When a surface Al atom (bonded to 5 O; 1.4 Å below the surface's top heavy atom) of OH-terminated amorphous Al2O3 (7.2 OH nm⁻²) is calculated with HSE06 ΔSCF on r2SCAN+rVV10 geometries (remark: one small patch, and a learned potential made the glass; the surface is metastable, as it has a lower form), the aluminum 2p3/2 core-electron binding energy shift (ΔCEBE) from the same level in the substrate is 0.22 eV.